1. amorphous InGaZnO4 (cooled at 270 K/ps), Zn atom (bonded to 4 O; 3.94 Å from the defect) at an O vacancy holding one H (charge -1; as H on metal; the missing O was bonded to 2 In and 2 Zn; nearest metals Zn at 1.9 Å, In at 2.0 Å, In at 2.5 Å, Zn at 2.8 Å and In at 3.5 Å): r2SCAN (remark: such values missed their lab check; a learned potential made the glass; metals trap two of the electrons, and in HSE06 such forms are almost never as stable as charge +1; includes a lasting rearrangement of the glass) zinc-67 quadrupolar coupling C_Q 23.7 MHz, asymmetry ηQ of the quadrupole coupling tensor 0.60